Computed values

[a mean-field microkinetic model on RPBE//rev-vdW-DF2 (worse than guessing on published processes)] thermal ALD of Mo on Mo(110) from MoH2Cp2, then chd, doses: 10 Pa for 2 s then 100 Pa for 10 s, with 5 s purges, chd: 1,3-cyclohexadiene (remark: this model missed its lab check; the model has no sink for the precursor's carbon, so any that stays limits growth; no growth of Mo, with solid C favoured; that may be false, as this functional puts deposition too far uphill): net number of Mo atoms deposited per unit area per cycle at 100 °C = 0.00 atoms/nm², net number of Mo atoms deposited per unit area per cycle at 200 °C = 0.00 atoms/nm², net number of Mo atoms deposited per unit area per cycle at 300 °C = 0.00 atoms/nm², net number of Mo atoms deposited per unit area per cycle at 400 °C = 0.00 atoms/nm²